Compound & System & Theory & Remark & Result \\
\hline
the reaction SiClCH3* → CH3* + SiCl* on Si-terminated NiSi2(111) & - & r²SCAN+rVV10//rev-vdW-DF2 & not checked against measurements & reaction energy relative to isolated adsorbed species, without coadsorbate interactions -0.23 eV \\
Si(100)-(2×1), with one F on each dimer atom & etch step (*Si)2(*SiF)Si• + FNO(g) → (*Si)2(*SiF)SiF + NO(g) (the dangling bond taking F from FNO), 1.18 nm² cell & r²SCAN+rVV10 & not checked against measurements; other bonds change too & energy of the separated products relative to the separated reactants -2.79 eV; energy of reaction from infinitely separated reactants to surface-bound products prior to desorption -3.92 eV; desorption energy E_des of the volatile product 1.13 eV \\
clean Ru(0001) & reaction [C4H9S]* + MoCl5 → Cl* + [C4H9S]MoCl4 at a full inhibitor layer of butanethiol (bound by BuSH → C4H9S* + ½ H2; 5.7 per nm²), 1.57 nm² surface unit cell & optB88-vdW//r²SCAN+rVV10 & not checked against measurements; the separated products may be too high & energy of the separated products relative to the separated reactants 0.69 eV \\
reaction of adsorbed Nb(CH3)3Cl2 with adsorbed H to form adsorbed Nb(CH3)3Cl and adsorbed HCl on the Si-terminated (10-12) facet of NbSi2 & - & optB88-vdW//rev-vdW-DF2 & this method puts whole depositions too far uphill & reaction energy relative to isolated adsorbed species, without coadsorbate interactions 1.16 eV \\